Calculated properties

CrCdO$_{6}$I (P312, No. 149)
functional: DFT-LDA
remark: not the ground state; doubtful: the moment doesn't fit the electron count, so bands are partly filled on this k-mesh
largest spin moment on one atom: 2.801 μB

PuOI (P4/nmm, No. 129)
functional: HSE06 hybrid DFT
largest spin moment on one atom: 4.336 μB

NaHf$_{2}$VF$_{11}$ (C2/m, No. 12)
functional: r2SCAN meta-GGA
largest spin moment on one atom: 2.426 μB

InAl5As6 (R3), neutral As vacancy (site 1 of 4), 24-atom cell
functional: r2SCAN meta-GGA
largest spin moment on one atom: 0.084 μB

Nb$_{2}$FePtSn$_{2}$ (Fdd2, No. 43), thallium on the tin site (TlSn), 1 in 8
functional: r2SCAN meta-GGA
largest spin moment on one atom: 1.433 μB

Ba$_{2}$Ag$_{2}$SeTeF$_{2}$ (P4mm, No. 99), neutral silver-on-selenium antisite defect (AgSe), 32-atom cell
functional: GGA-PBEsol
largest spin moment on one atom: 0.067 μB

chalcopyrite zinc germanium diphosphide, niobium on the zinc site (NbZn), 1 in 8
functional: GGA-PBEsol
largest spin moment on one atom: 0.409 μB

NiSe$_{2}$V$_{2}$O$_{10}$ (P$\bar{1}$, No. 2)
functional: DFT-LDA
largest spin moment on one atom: 1.483 μB

RbCrF$_{6}$ (R$\bar{3}$, No. 148), (11$\bar{2}$0) surface, 7.5 Å film
functional: r2SCAN meta-GGA
largest spin moment on one atom: 1.000 μB

NiBi$_{2}$O$_{6}$ (P4$_{2}$/mnm, No. 136)
functional: PBEsol+SOC
remark: doubtful
largest spin moment on one atom: 0.802 μB

RbVBr$_{3}$ (P6$_{3}$/mmc, No. 194), (10$\bar{1}$0) surface, 6.3 Å film
functional: GGA-PBEsol
largest spin moment on one atom: 2.472 μB

α-copper diarsenate
functional: LMBJ
remark: not the ground state
largest spin moment on one atom: 0.850 μB